DFT results

compound; system; method; remark; result
amorphous oxide with a metal composition of In:Ga:Zn = 1:4:1; interstitial H (charge +1); DFT-r2SCAN; "not checked against measurements; a learned potential made the glass; with the core hole its sign may differ; some sites include a lasting rearrangement of the glass"; scatter (1σ) of the initial-state O 1s binding-energy shift (among 32 sites, each averaged over the O other than a hydroxyl's within 4 Å of the defect, relative to the same atoms without it) 0.06 eV
initially clean Cu₂O(111) with 7.3 nm⁻² of O replaced, each by 2 Cl; surface area of 1.24 nm² per cell; HSE06//r2SCAN+rVV10; a rebuilt layer, which a real surface needn't reach; "highest occupied level of the slab's upper half (relative to vacuum) -6.79 eV; lowest unoccupied level of the slab's upper half (relative to vacuum) -5.46 eV"